DFT results

Q: What does transition-state theory on r2SCAN+rVV10 give for the reaction F* + H* → HF (ligand's removal by adsorbed hydrogen; following HF → F* + H*) on bare Ru(0001) facet (1.01 nm² cell) (remark: not checked against measurements)?
A: The log10 of the rate constant of crossing the barrier in s⁻¹ (100 °C) is -3.3, the log10 of the rate constant of crossing the barrier in s⁻¹ (200 °C) is 0.3, the log10 of the rate constant of crossing the barrier in s⁻¹ (300 °C) is 2.6 and the log10 of the rate constant of crossing the barrier in s⁻¹ (400 °C) is 4.3.

Task: estimate the r2SCAN+rVV10 result for hydroxylated monoclinic-phase HfO$_{2}$($\bar{1}$11) with 2.3 terminal OH/nm² and 2.3 bridging OH/nm², after adsorbing 4.6 HCl/nm² (1.31 nm² cell).
Answer: mean Bader charge before the modification (surface Hf bonded to 1 Cl of the added atoms) 2.71 e, mean Bader charge after the modification (surface Hf bonded to 1 Cl of the added atoms) 2.71 e, mean length of the intact back bonds to O before the modification (surface Hf bonded to 1 Cl of the added atoms) 2.117 Å and mean length of the intact back bonds to O after the modification (surface Hf bonded to 1 Cl of the added atoms) 2.149 Å

Q: What does PBEsol ΔSCF on r2SCAN geometries give for a F substitutional on O in tetragonal GeO$_{2}$ (charge +1, atom: O with 3 Ge at 1.86 to 1.95 Å and 1 F at 2.40 Å, 2.4 Å from the defect) (remark: such values missed their lab check)?
A: The core-level O 1s binding-energy shift (relative to the perfect crystal) is 0.68 eV.

Q: What does LAK on r2SCAN geometries give for an O atom (bonded to 2 In and 2 Ga at 1.87 to 2.39 Å) in non-crystalline In–Ga–Zn oxide with [In]:[Ga]:[Zn] = 3:2:1 (defect-free, quenched sample 1) (remark: such values missed their lab check; a learned potential made the glass)?
A: The quadrupole coupling C_Q of ¹⁷O is 2.35 MHz.

Q: What does rev-vdW-DF2 give for an adlayer of MoCp on Mo(111) (1.2 nm² cell) (remark: a forced packing, past saturation)?
A: The work function (4.2 per nm²) is 3.58 eV, the mean Bader charge per adsorbate (4.2 per nm²) is -0.26 e, the work function (5.8 per nm²) is 4.49 eV and the mean Bader charge per adsorbate (5.8 per nm²) is -0.20 e.

Task: estimate the r2SCAN+rVV10 result for the band of the wag of NH2 bonded to Hf and Si (one mode per cell) at the reacting site after the step N-H* + HfCl4 → N-HfCl3* + HCl on Si(100)-(2×1), with one NH2 and one H on each dimer, and every NH2 on the same side of the row (1.2 nm² cell) (remark: not checked against measurements; this method's intensities are noisy on Si and Ge, and weak ones by twofold or more; the product may have lower forms).
Answer: infrared intensity (per cell, field normal to the surface) 22 km/mol

Task: estimate the transition-state theory on r2SCAN+rVV10 result for tetrakis(ethylmethylamido)hafnium adsorbed on amorphous Al2O3 with 7.2 OH per nm² (2.22 nm² cell) (remark: not checked against measurements; includes a surface proton's move; one patch of a glass that a learned potential made; the slab has a lower form).
Answer: Arrhenius activation energy of molecular desorption (250 °C) 1.51 eV, log10 of the prefactor of molecular desorption in s⁻¹ (250 °C) 22.4, log10 of the rate constant of molecular desorption in s⁻¹ (150 °C) 4.4, log10 of the rate constant of molecular desorption in s⁻¹ (250 °C) 7.9, log10 of the rate constant of molecular desorption in s⁻¹ (350 °C) 10.2 and log10 of the rate constant of molecular desorption in s⁻¹ (450 °C) 11.8

Q: What does optB88-vdW//rev-vdW-DF2 give for the formation of CF$_{3}$C(O)CC(CF$_{3}$)O* and H* from an adsorbed hfac ligand on the Ir(111) facet (hfac: hexafluoroacetylacetonate) (remark: the same calculation in rev-vdW-DF2 missed its lab check)?
A: The activation barrier from the adsorbed reactant is 0.78 eV.

Task: estimate the RPBE//rev-vdW-DF2 result for the reaction Ni(tmeda)Cl2* + BH2* → Ni(tmeda)Cl* + BH2Cl* on Ni(111) (tmeda: tetramethylethylenediamine) (remark: the path may rise further; the barrier may be far too high, as the path may not begin at the reactant's lowest pose; only an estimate, as no saddle converged).
Answer: activation barrier from the separately adsorbed reactants 0.22 eV

Q: What does HSE06 hybrid DFT give for a-In-Ga-Zn-O (In:Ga:Zn = 1:2:1) containing an Cl_i defect (Fermi level at the conduction band minimum, against ½Cl2) (remark: a learned potential made the glass; not checked against measurements)?
A: The standard deviation over sites of the formation energy (charge -1) is 0.59 eV.

Q: What does HSE06 hybrid DFT give for a H–Ge defect pair (H$_\text{i}$–Ge$_\text{Ga}$) in beta-Ga$_{2}$O$_{3}$ (C2/m, #12) (in its lowest form at each charge) (remark: the pair may not be bound; not checked against measurements)?
A: The lowest principal value of the elastic dipole (positive if it expands the crystal) (charge +2, Fermi level at the valence band top) is -1.4 eV, the middle principal value of the elastic dipole (positive if it expands the crystal) (charge +2, Fermi level at the valence band top) is 2.9 eV and the highest principal value of the elastic dipole (positive if it expands the crystal) (charge +2, Fermi level at the valence band top) is 5.0 eV.

Task: estimate the RPBE + transition-state theory with r2SCAN vibrations result for interstitial Si in molybdenum silicide (Mo$_{5}$Si$_{3}$) (I4/mcm, #140) (remark: the same calculation in r2SCAN missed its lab check on diffusion in compounds).
Answer: log10 of the defect's own diffusion coefficient in cm²/s at 300 °C (along c) -4.8

Q: What does B2GP-PLYP-D3(BJ)//ωB97X-D3(BJ) give for gaseous Ga(Me-amd) (name: (N,N'-dimethylacetamidinato)gallium) (remark: not checked against measurements; the ion is at best metastable)?
A: The anion vertical detachment energy (the anion is rearranged) is 0.21 eV.

Task: estimate the r2SCAN-D4//ωB97X-D3(BJ) result for the electron-induced dipolar dissociation of gaseous ICN into CN⁻ and I⁺ (parent molecule: cyanogen iodide) (remark: not checked against measurements).
Answer: thermochemical threshold energy at 0 K 9.93 eV

Q: What does r2SCAN-D4//ωB97X-D3(BJ) give for gaseous MoEtCl4 (name: tetrachloro(ethyl)molybdenum) (remark: not checked against measurements)?
A: The vertical ionization energy is 8.37 eV, the adiabatic ionization energy (the cation is rearranged) is 7.90 eV, the vertical electron affinity is 2.89 eV, the adiabatic electron affinity is 3.40 eV and the anion vertical detachment energy is 3.46 eV.

Task: estimate the LAK on r2SCAN geometries result for a Ga atom (bonded to 4 O; 3.18 Å from the defect) at interstitial H (charge +1; as a hydroxyl; nearest metals Zn at 2.6 Å, Ga at 2.7 Å, In at 2.7 Å, Zn at 2.7 Å and Zn at 2.8 Å) in amorphous InGaZnO4 (cooled at 270 K/ps) (remark: such values missed their lab check; a learned potential made the glass).
Answer: quadrupole coupling C_Q of ⁷¹Ga -6.7 MHz

Task: estimate the r2SCAN+rVV10 result for Pbca Hf$_{0.5}$Zr$_{0.5}$O$_{2}$ doped with 6.25% Y on the cation sublattice, with 1.56% charge-compensating plus 1.56% uncompensated vacancies on the O sublattice (stress-free, one quasi-random Hf15Zr15Y2O62 cell).
Answer: effective coordination number of O 3.4 and mean bond length of O 2.141 Å

Q: What does HSE06 hybrid DFT give for H$_\text{i}$ diffusion in sinoite (Si$_{2}$N$_{2}$O) (path: the lowest for long-range travel along one line, charge -1) (remark: a rival form or path lies close; not checked against measurements)?
A: The lowest principal value of the saddle's elastic dipole less the ground state's orientation average (positive if it expands the crystal) is -8.3 eV, the middle principal value of the saddle's elastic dipole less the ground state's orientation average (positive if it expands the crystal) is -3.4 eV and the highest principal value of the saddle's elastic dipole less the ground state's orientation average (positive if it expands the crystal) is -1.3 eV.

Q: What does rev-vdW-DF2 give for CH$_{2}$* dissociation to CH* and H* on NiSi(010) with mixed Ni/Si termination (indexed with b < a < c)?
A: The C-H distance in the transition state (breaking bond) is 1.73 Å, the magnitude of the transition state's imaginary frequency (rigid slab) is 946 cm-1, the net Bader charge on the adsorbate in the transition state is -1.47 e and the zero-point correction to the forward barrier is -0.14 eV.

Q: What does HSE06 hybrid DFT give for a Re substitutional on Si in β-Si$_{3}$N$_{4}$ (net spin 0 μB at charge -1 and 1 μB at charge -2, in a metastable form at charge -2) (remark: one charge is never the lowest (negative U); such values missed their lab check)?
A: The relaxation energy (charge -1, from the geometry of charge -2) is 0.96 eV, the Huang Rhys factor (charge -1, from the geometry of charge -2) is 32, the effective phonon energy (charge -1, along the -1/-2 configuration coordinate) is 25 meV, the relaxation energy (charge -2, from the geometry of charge -1) is 0.76 eV, the Huang Rhys factor (charge -2, from the geometry of charge -1) is 27 and the effective phonon energy (charge -2, along the -1/-2 configuration coordinate) is 22 meV.

Task: estimate the CCSD(T)//ωB97X-D3(BJ) result for dissociative electron capture by gaseous CH$_{2}$FCH$_{2}$F to give CH$_{2}$FCH$_{2}$ + F⁻ (parent molecule: 1,2-difluoroethane) (remark: not checked against measurements).
Answer: thermochemical threshold energy at 0 K 1.41 eV

Q: What does RPBE//r2SCAN+rVV10 give for the reaction pyridine → C5H4N* + H* (by C-H scission) on clean C54-TiSi$_{2}$(001) (1.57 nm² cell) (remark: r2SCAN+rVV10 missed its lab check on barriers; other bonds change too; the slab has a lower form)?
A: The activation barrier (from the adsorbed state) is 0.24 eV and the transition-state energy (relative to the separated reactants) is 0.10 eV.

Q: What does transition-state theory on ωB97M-V//r2SCAN+rVV10 give for the reaction OH* + EtSH → SEt* + H2O (EtSH = ethanethiol) on amorphous SiO$_{2}$ with a methylated surface, used as a model of SiOCH, having 2.8 Si-CH$_{3}$ and 1.4 OH per square nanometer (1.45 nm² cell, gas at 10 Pa) (remark: r2SCAN+rVV10 missed its lab check on sticking probabilities; one patch of a glass that a learned potential made; the slab may have a lower form; with estimated vibrations)?
A: The log10 of the net rate per site in s⁻¹, ignoring competing reactions (150 °C) is -14.6, the log10 of the net rate per site in s⁻¹, ignoring competing reactions (250 °C) is -11.9, the log10 of the net rate per site in s⁻¹, ignoring competing reactions (350 °C) is -10.0 and the log10 of the net rate per site in s⁻¹, ignoring competing reactions (450 °C) is -8.7.

Task: estimate the r2SCAN+rVV10 result for Ge on Sn's site in free-standing monolayer 1T-SnS2 (remark: not checked against measurements).
Answer: formation energy when neutral (from diamond-structure Ge and α-Sn) 0.90 eV

Task: estimate the optB88-vdW//PBE0-D3(BJ) result for the gas-phase reaction Sc(MeCp)3 → Sc(cyclo[C(CH2)CHCHCHCH])(MeCp) + cyclo[C(CH3)CHCH2CHCH] (remark: not checked against measurements).
Answer: reaction enthalpy at 298 K 187.8 kJ/mol

Task: estimate the transition-state theory on r2SCAN+rVV10 result for the reaction [C5H7O2]* + Ru(tmm)(CO)3 → [C5H7O2]Ru(tmm)(CO)2* + CO (Ru(tmm)(CO)3 = tricarbonyl(trimethylenemethane)ruthenium) at a full inhibitor layer of acetylacetone (enol) (bound by Hacac → C5H7O2* + ½ H2; 2.7 per nm²) on bare Co(0001) (1.47 nm² cell, gas at 10 Pa) (remark: not checked against measurements; an unconfirmed saddle; the separated products may be too high; with estimated vibrations).
Answer: log10 of the net rate per site in s⁻¹, ignoring competing reactions (150 °C) -19.5, log10 of the net rate per site in s⁻¹, ignoring competing reactions (250 °C) -16.0 and log10 of the net rate per site in s⁻¹, ignoring competing reactions (350 °C) -13.6

Q: What does LDA on r2SCAN+rVV10 geometries give for Y-doped 180° (100) domain wall (Y on the Zr site) in the polar orthorhombic Pca2_1 phase of ZrO$_{2}$ (with the tetragonal pattern kept and the polar layers in register, charge -1, defect at (0, 0, 0) of the non-polar parent's cell, one defect per 51 Å² of wall) (remark: not checked against measurements; the fixed cell favours places midway through a step; uncorrected for its images' field, which can attract the wall)?
A: The binding energy to the wall (positive if they attract) is 0.052 eV.

Task: estimate the ωB97X-D3(BJ) result for gaseous IrCp(NH3)⁻ (doublet, rearranged, anion of: ammine(cyclopentadienyl)iridium).
Answer: Hirshfeld charge on the Ir atom -0.37 e and Hirshfeld spin population on the Ir atom 0.93

Task: estimate the ωB97M-V//ωB97X-D3(BJ) result for the gas-phase EI fragmentation pathway GeOCl$_{2}$ + e⁻ → GeOCl + Cl⁺ + 2e⁻ (remark: not checked against measurements).
Answer: thermochemical threshold energy at 0 K 16.26 eV

Task: estimate the r2SCAN meta-GGA result for a Zn atom (bonded to 4 O; 3.64 Å from the defect) at interstitial H (charge -1; as H on metal; nearest metals Zn at 1.6 Å, Zn at 1.7 Å, Zn at 3.2 Å, Zn at 3.2 Å and Zn at 3.2 Å) in a-GaZnO (Ga:Zn = 1:5) (remark: not checked against measurements; a learned potential made the glass; usually not the lowest form at this charge; without the cell's charged background, about 0.2 eV higher per unit of positive charge; with the core hole its sign may differ).
Answer: initial-state Zn 1s binding-energy shift (relative to its element's mean in the defect-free film) -0.23 eV and initial-state Zn 1s binding-energy shift (relative to the same atom without the defect) -0.36 eV

Task: estimate the r2SCAN + defect scattering theory result for a substitutional Fe impurity in Nb (Im$\bar{3}$m, #229) (remark: it's magnetic in only some functionals).
Answer: residual resistivity in the dilute limit 2.21 μΩ cm per at.%

Q: What does HSE06 (partly with r2SCAN force constants) + T-matrix and Boltzmann transport give for an I substitutional on As in gallium arsenide (GaAs) (charge +2, no free-carrier scattering, 1e20 defects/cm³, 300 K, relaxation-time approximation) (remark: the same calculation in r2SCAN missed its lab check on dopants that give free carriers; the defect's scattering is probably a little low)?
A: The phonon frequency (below which 50% of the heat is carried) is 1.3 THz and the phonon mean free path (below which 50% of the heat is carried) is 270 nm.